First-principles data

Compound & System & Method & Remark & Result \\
\hline
a free-standing (001) film of 6 cation layers cut from polar orthorhombic (Pca21) HfO2 & polar axis c, with 1 × (O replaced by 2 F) on each face per 26 Å² cell, faces named by its polarization as cut & r2SCAN+rVV10 & not checked against measurements; the film left that phase as it relaxed, and what it became depends on the search & excess energy normalised to surface area, averaged over both sides, taking the crystal and free HF and H₂O at 0 K as zero 0.255 J m⁻²; excess energy over the bulk monoclinic (P21/c) polymorph and free HF and H₂O molecules at 0 K 114.4 meV per cation; vacuum level difference between the polar faces (positive minus negative) -0.14 eV \\
free-standing (011) slab of nonpolar orthorhombic (Pbcn) ZrO₂ with 7 cation layers & indices based on a 5.0 × 5.6 × 5.2 Å unit cell, bare surfaces & LDA on r2SCAN+rVV10 geometries & not checked against measurements; the Pbcn crystal isn't quite a minimum; the film left that phase as it relaxed, and what it became depends on the search & slab energy in excess of the bulk crystal divided by the total area of both surfaces 1.554 J m⁻²; E_rel (reference: bulk monoclinic P21/c) 730.6 meV per cation; vacuum-level difference ΔE_vac between the two sides (absolute value) 0.00 eV \\
Pca2_1 Hf₀.₅Zr₀.₅O₂ (001) slab in vacuum (6 cation layers) & alternating hafnium and zirconium planes, polar direction c, 1 by 2 cell of area 53 Å² in which the positive face gains 3 F⁻ and the negative face has 3 O replaced by F & r2SCAN on r2SCAN+rVV10 geometries & not checked against measurements; includes the effect of the field from its faces' net charge; it may have no barrier to the lower form; only metastable & excess energy normalised to surface area, averaged over both sides, taking the crystal and free HF and H₂O at 0 K as zero 0.453 J m⁻²; excess energy over the bulk monoclinic (P21/c) polymorph and free HF and H₂O molecules at 0 K 180.1 meV per cation \\